First-principles data

HSE06-D3(BJ)//r2SCAN+rVV10 predicts that the reaction O-Si(SiCl3)Cl2* + NH3 → O-SiCl2(NH2)* + SiHCl3 (co-reactant's ligand exchange; following O-H* + Si2Cl6 → O-Si(SiCl3)Cl2* + HCl; the grafted Si is bonded to one O of the surface; SiCl3 = trichlorosilyl) on α-cristobalite SiO2(101) with 4.9 single silanols per nm² (1.63 nm² cell) has a vacuum-aligned lowest empty level of the slab after reaction and purge of any gaseous product of -1.49 eV.
HSE06-D3(BJ)//r2SCAN+rVV10 gives the etch step (*Si)(*SiH)2Si• + SF6(g) → (*Si)(*SiH)2SiF + SF5(g) (the dangling bond taking F from SF6) on H-terminated Si(110) (one H per surface Si atom) (1.25 nm² slab model) (remark: its k-points omit Γ, so the gap may be too wide) a lowest unoccupied eigenvalue of the reacted slab, referenced to the vacuum level, with no gas-phase products present of -3.18 eV.